Q: What does r2SCAN+rVV10 give for CH$_{4}$ adsorbate on bixbyite In$_{2}$O$_{3}$(111) bearing 10.1 F per nm² from fluorination (coverage 0.56 per nm², intact) (remark: one of several forms of this termination)?
A: The minimum nonbonded H(ads)···In(surf) distance is 2.54 angstrom and the largest Δr(C–H) upon adsorption is 0.009 angstrom.